Calculations on copper replacing carbon in zincblende silicon carbide with HSE06 hybrid DFT (remark: less sure for a partly filled d or f shell; a lower state may be missing; this method missed its lab check) yield a (+/0) charge transition level above the VBM of 1.78 eV and a (+/0) charge transition level below the CBM of 0.45 eV. With HSE06 hybrid DFT, we obtain for a carbon–titanium defect pair (C_O–Ti_Hf) in monoclinic hafnium oxide in P21/c, monoclinic (most stable geometry for each charge state) (remark: its two charges lie on unlike sites or axes; not checked against measurements) a (4+/2+) charge transition level above the VBM of 2.32 eV. With HSE06 hybrid DFT, we obtain for an aluminum interstitial defect in tungstenite (tungsten disulfide) in P63/mmc, hexagonal (remark: a lower state may be missing; this method missed its lab check) a (2+/+) charge transition level above the VBM of 0.36 eV and a (2+/+) charge transition level below the CBM of 1.23 eV. Calculations on an argon interstitial defect in α-silicon nitride in P31c, trigonal with DD-RSH-CAM (remark: the carriers may be the host's own; a lower state may be missing; a charge may not be stable; this method missed its lab check) yield a (0/2−) charge transition level above the VBM of 6.28 eV and a (0/2−) charge transition level below the CBM of 0.97 eV. With r2SCAN meta-GGA, we obtain for oxygen interstitial in melt-quenched amorphous InGaZnO4 (270 K/ps) (at a site where it rests at charge 0 as a peroxide ion, with O bonded to Zn at 2.00 Å, In at 2.09 Å, and O bonded to In at 2.12 Å, Zn at 2.27 Å, Zn at 2.32 Å) (remark: a learned potential made the glass; not checked against measurements, and a related check on crystals missed; one site in one model; includes a lasting rearrangement of the glass) a (0/2−) charge transition level above the VBM of 0.13 eV. Calculations on strontium replacing molybdenum in 2H-molybdenum disulfide with G₀W₀@r2SCAN + r2SCAN+rVV10 relaxation energies (remark: a lower state may be missing; a doubtful quasiparticle; not converged with the cell's size; not checked against measurements) yield a (−/2−) charge transition level above the VBM of 0.92 eV. Calculations on a platinum interstitial defect in 2H-aluminum nitride with r2SCAN with HSE06 band edges (remark: a lower state may be missing; spin-orbit coupling matters here, and is left out; less sure for a partly filled d or f shell; an unsure finite-size correction; the host's gap may be too narrow) yield a (4+/3+) charge transition level above the VBM of 0.49 eV, a (4+/3+) charge transition level below the CBM of 5.11 eV, a (3+/+) charge transition level above the VBM of 1.13 eV and a (3+/+) charge transition level below the CBM of 4.47 eV. Calculations on Os_Mo point defect in suspended monolayer 2H-MoSe2 with rev-vdW-DF2 (remark: such values missed their lab check) yield a (0/−) charge transition level above the VBM of 1.65 eV, a (0/−) charge transition level below the CBM of -0.16 eV and a vacuum-aligned ε(0/-1) of -3.88 eV. Calculations on an adatom of H on free-standing monolayer WSe2 (2H) under 2% biaxial tension with dielectric-dependent range-separated hybrid r2SCAN (remark: the same atoms are lower as another defect; such values missed their lab check) yield a (+/0) charge transition level above the VBM of 1.24 eV, a (+/0) charge transition level below the CBM of 1.05 eV, a vacuum-aligned ε(+1/0) of -4.61 eV, a (0/−) charge transition level above the VBM of 2.02 eV, a (0/−) charge transition level below the CBM of 0.26 eV and a vacuum-aligned ε(0/-1) of -3.82 eV. Calculations on arsenic replacing nitrogen in BN (boron nitride) in F-43m, cubic with G₀W₀@r2SCAN + r2SCAN relaxation energies (remark: the host's gap may be too narrow; not converged with the cell's size; not checked against measurements) yield a (2+/+) charge transition level above the VBM of 0.36 eV and a (+/0) charge transition level above the VBM of 1.01 eV. With r2SCAN with HSE06 band edges, we obtain for boron replacing oxygen in C-type yttrium oxide (remark: the carriers may be the host's own; a charge may not be stable; the host's gap may be too narrow) a (−/2−) charge transition level above the VBM of 5.21 eV and a (−/2−) charge transition level below the CBM of 0.44 eV. With DD-r2SCAN, we obtain for manganese replacing titanium in anatase titanium dioxide (most stable geometry for each charge state) (remark: not checked against measurements) a (0/−) charge transition level above the VBM of 2.60 eV, a pressure dependence of the (0/-1) level above EV, d(ET − EV)/dP of 33 meV/GPa and a pressure coefficient of the depth of the (0/-1) charge transition level below the conduction band edge of -34 meV/GPa. Calculations on interstitial Ti in GaAl7N8 in Cm (an ordered alloy) with HSE06 hybrid DFT (remark: a lower state may be missing; less sure for a partly filled d or f shell; the host's gap may be too narrow; this method missed its lab check) yield a (+/0) charge transition level above the VBM of 4.07 eV, a (+/0) charge transition level below the CBM of 1.15 eV, a (0/2−) charge transition level above the VBM of 4.80 eV and a (0/2−) charge transition level below the CBM of 0.43 eV. With dielectric-dependent range-separated hybrid r2SCAN, we obtain for Nb_Mo point defect in suspended monolayer 2H-MoTe2 (remark: such values missed their lab check) a (0/−) charge transition level above the VBM of 0.69 eV, a (0/−) charge transition level below the CBM of 1.21 eV and a vacuum-aligned ε(0/-1) of -4.71 eV. Calculations on lithium replacing gallium in β-gallium oxide in C2/m, monoclinic (Ga site in a shell of 4 O, mean radius 1.84 Å, charge states -1 and -2 with net moments of 1 μB and 0 μB respectively, the -2 state being metastable) with HSE06 hybrid DFT yield a (−/2−) charge transition level above the VBM of 1.79 eV and a (−/2−) charge transition level below the CBM of 2.42 eV. With r2SCAN+rVV10, we obtain for Ta on Zr's site in free-standing monolayer 1T-ZrSe2 (remark: such values missed their lab check) a (+/0) charge transition level above the VBM of 0.57 eV, a (+/0) charge transition level below the CBM of 0.27 eV, a vacuum-aligned ε(+1/0) of -5.42 eV, a (0/−) charge transition level above the VBM of 0.90 eV, a (0/−) charge transition level below the CBM of -0.06 eV and a vacuum-aligned ε(0/-1) of -5.08 eV. Calculations on beryllium replacing silicon in zincblende GeSi in F-43m, cubic with DD-RSH-CAM (remark: may be too deep) yield a (−/2−) charge transition level above the VBM of 0.47 eV and a (−/2−) charge transition level below the CBM of 0.54 eV. Calculations on Te on Si's site in diamond cubic Si in Fd-3m (net spin 0 μB at charge +2 and 1 μB at charge +1) with r2SCAN meta-GGA (remark: this method missed its lab check) yield a (2+/+) charge transition level above the VBM of 0.39 eV and a (2+/+) charge transition level below the CBM of 0.38 eV. Experimentally, Si (Fd-3m) has a defect level above the valence band of 0.73 eV (for Te, double donor, Te+/Te2+ (A-center), optical threshold, approximate, photo-ESR) and a defect level below the conduction band of 0.4112 eV (for Te, double donor, ++/+, substitutional). With G₀W₀@r2SCAN + r2SCAN relaxation energies, we obtain for niobium replacing silicon in alpha-quartz silica in P3221, trigonal (remark: less sure for a partly filled d or f shell; a charge may not be stable; the host's gap may be too narrow; not converged with the cell's size; not checked against measurements) a (0/−) charge transition level above the VBM of 7.83 eV and a (−/2−) charge transition level above the VBM of 7.91 eV. With DD-RSH-CAM, we obtain for niobium replacing aluminum in corundum (alumina) (remark: less sure for a partly filled d or f shell; the host's gap may be too wide) a (2+/+) charge transition level above the VBM of 4.62 eV, a (2+/+) charge transition level below the CBM of 5.36 eV, a (+/0) charge transition level above the VBM of 5.80 eV, a (+/0) charge transition level below the CBM of 4.18 eV, a (0/−) charge transition level above the VBM of 7.39 eV and a (0/−) charge transition level below the CBM of 2.59 eV. With HSE06 hybrid DFT, we obtain for titanium replacing tin in rutile tin dioxide in P42/mnm, tetragonal (most stable geometry for each charge state) (remark: not checked against measurements) a (+/0) charge transition level above the VBM of 0.27 eV, a pressure dependence of the (+1/0) level above EV, d(ET − EV)/dP of -10 meV/GPa and a pressure coefficient of the depth of the (+1/0) charge transition level below the conduction band edge of 65 meV/GPa. Calculations on cobalt replacing gallium in wurtzite gallium nitride in P63mc, hexagonal (most stable geometry for each charge state) with DD-r2SCAN (remark: not checked against measurements) yield a (+/0) charge transition level above the VBM of 0.38 eV, a pressure dependence of the (+1/0) level above EV, d(ET − EV)/dP of 1 meV/GPa and a pressure coefficient of the depth of the (+1/0) charge transition level below the conduction band edge of 37 meV/GPa. With r2SCAN meta-GGA, we obtain for platinum replacing zirconium in monoclinic zirconia (most stable geometry for each charge state) (remark: not checked against measurements) a (0/2−) charge transition level above the VBM of 2.23 eV, a pressure dependence of the (0/-2) level above EV, d(ET − EV)/dP of 16 meV/GPa and a pressure coefficient of the depth of the (0/-2) charge transition level below the conduction band edge of -16 meV/GPa. Calculations on a vacancy–hydrogen defect pair (V_S–H_i) in zincblende zinc sulfide in F-43m, cubic (most stable geometry for each charge state) with r2SCAN meta-GGA (remark: not checked against measurements) yield a (+/−) charge transition level above the VBM of 2.00 eV, a pressure dependence of the (+1/-1) level above EV, d(ET − EV)/dP of -45 meV/GPa and a pressure coefficient of the depth of the (+1/-1) charge transition level below the conduction band edge of 104 meV/GPa.